Calculated properties

* V₂GeAs [P2₁/m, no. 11], (201̄) facet: r²SCAN work function φ 4.63 eV
* antimony arsenide (SbAs) [R3̄m, no. 166], (0001) facet: r2SCAN+rVV10 work function φ 4.25 eV
* A15 Nb₃Ga, (310) facet: r²SCAN work function φ 4.02 eV
* iron ditelluride (FeTe₂) [C2/m, no. 12], (001) facet: r2SCAN+rVV10 work function φ 4.76 eV